At the RPBE level, Lu2 Ni2 Zn1 (001) (space group #71) shows a DFT (RPBE) adsorption energy for H* of -0.31 eV. According to RPBE, O4 Ru1 Sr1 (001) (space group #88) (remark: relaxed again to a volume 10% larger than its try's) has a DFT (RPBE) adsorption energy for H* of -0.815 eV. At the RPBE level, Pt3 S4 (0001) (space group #166) shows a DFT (RPBE) adsorption energy for H* of 0.38 eV, a *OOH adsorption energy ΔE from RPBE of 4.497 eV and a relative adsorption energy Ead(H) − Ead(OOH) at the RPBE level of -4.12 eV. According to RPBE, omega-zirconium (11-20) (slab: large) has a DFT (RPBE) adsorption energy for H* of -0.969 eV. At the RPBE level, AlB2-type zirconium diboride (10-11) shows a DFT (RPBE) adsorption energy for H* of -0.96 eV. At the RPBE level, Ge7 Ir3 (space group #229) shows a DFT (RPBE) adsorption energy for H* of -0.10 eV, a *OH adsorption energy ΔE from RPBE of -0.16 eV and a relative adsorption energy Ead(H) − Ead(OH) at the RPBE level of 0.06 eV. At the RPBE level, O2 Zr5 (100) (space group #15) shows a DFT (RPBE) adsorption energy for H* of -0.929 eV. According to RPBE, In2 Sb1 Ti5 (110) (space group #140) (slab: large) has a DFT (RPBE) adsorption energy for H* of -0.82 eV, a *OH adsorption energy ΔE from RPBE of -1.685 eV and a relative adsorption energy Ead(H) − Ead(OH) at the RPBE level of 0.87 eV. According to RPBE, the (001) surface of Fe2Al3 (space group I4/mmm) has a DFT (RPBE) adsorption energy for H* of 0.02 eV. At the RPBE level, the (14-50) surface of Y3Pd4 (space group R-3) shows a DFT (RPBE) adsorption energy for H* of -0.393 eV, a *CO adsorption energy ΔE from RPBE of -0.83 eV and a relative adsorption energy Ead(H) − Ead(CO) at the RPBE level of 0.43 eV. At the RPBE level, Pd3 Te4 (0001) (space group #166) shows a DFT (RPBE) adsorption energy for H* of 0.30 eV, a *OOH adsorption energy ΔE from RPBE of 4.192 eV and a relative adsorption energy Ead(H) − Ead(OOH) at the RPBE level of -3.89 eV. According to RPBE, the (101) surface of ScCoSn (space group Pnma) has a DFT (RPBE) adsorption energy for H* of -0.80 eV, a *OH adsorption energy ΔE from RPBE of -1.56 eV and a relative adsorption energy Ead(H) − Ead(OH) at the RPBE level of 0.77 eV. At the RPBE level, La4 Ni2 Ru1 (space group #122) shows a DFT (RPBE) adsorption energy for H* of -0.74 eV. According to RPBE, Al1 Co5 (0001) (space group #189) has a DFT (RPBE) adsorption energy for H* of -0.46 eV. At the RPBE level, Ga1 O1 Zr3 (130) (space group #63) shows a DFT (RPBE) adsorption energy for H* of -1.16 eV. According to RPBE, nickel chromate (011) (space group #63) (remark: relaxed again to a volume 9% larger than its try's) has a DFT (RPBE) adsorption energy for H* of -0.72 eV, a DFT (RPBE) adsorption energy for S* of 0.84 eV and a RPBE adsorption energy of H relative to that of S of -1.56 eV.